Calculations on Ni2GeS3 [#9] with DFT-r2SCAN yield an average Bader charge of Ni of 0.50 e, an average Bader charge of Ge of 1.15 e and an average Bader charge of S of -0.72 e.